| Crystal | Symmetry | System | Functional | Result |
|---|---|---|---|---|
| Au₂BiIn₂Sb | P-4m2 | +1% (001) biaxial strain | SCAN+rVV10 | average volume per atom 25 Å³/atom |
| GaLiMg₂S₄ | I-42m | - | HSE06 | electron band mass 0.30 m_0 |